Compound, Symmetry, Case, Theory, Remark, Result
CrWCo10, "Cm, no. 8", -, GGA-PBEsol, doubtful, density of states within about 0.4 eV of the Fermi level 1.199 states/eV per atom; spin polarisation near the Fermi level -13.54 %; largest spin moment on one atom 1.433 μB
Cs2AgCuBr6, "I4/mmm, no. 139", -, WC, doubtful: it includes the strain energy of another functional's geometry, formation energy -1.06 eV/atom
C7H6N2, "P21, no. 4", -, LDA, doubtful, hole mass (harmonic mean over directions) 7.227 m_e
Pb2ZrTiO6, "Pmm2, no. 25", under biaxial strain of -1.5% in the (001) plane, GGA-PBEsol, -, lattice constant a 3.952 Å; lattice constant b 7.822 Å; lattice constant c 4.386 Å; density 7.956 g/cm³; mean distance to the nearest neighbour 2.027 Å; shortest distance from Zr to its first shell of neighbours 1.959 Å
MnFePt3Ni3, C2/m, -, HSE06, -, calculated band gap 0.00 eV
Rb2PbSn2Se4, "C2/m, no. 12", -, PET-OMat-S (machine-learned potential), -, lowest optical phonon at the zone centre (negative if imaginary) 26.56 cm⁻¹
Bi2SeO6, "Ccce, no. 68", -, r²SCAN, -, electron effective mass 0.48 m_e
Ti3Te4, "R-3, no. 148", under biaxial strain of -1% in the (0001) plane, GGA-PBEsol, -, volume 26.8 Å³/atom
YPt2Ge2, "P4/nmm, no. 129", at 6 gigapascals, r²SCAN, doubtful: the cell's symmetry or starting geometry may have kept it from a lower structure, density of states within about 0.2 eV of the Fermi level 0.534 states/eV per atom
RbLiGeF6, "P312, no. 149", under biaxial strain of +1% in the (11-20) plane, PBEsol0, -, calculated band gap 9.35 eV
ScMnGe, "I4/mmm, no. 139", -, GGA-PBEsol, without LO-TO splitting, highest zone-center phonon 290 cm-1
orthorhombic ZnGeN2, -, uniaxial strain ε = +1% along [001], PBEsol+D3(BJ), -, electron effective mass 0.18 m_e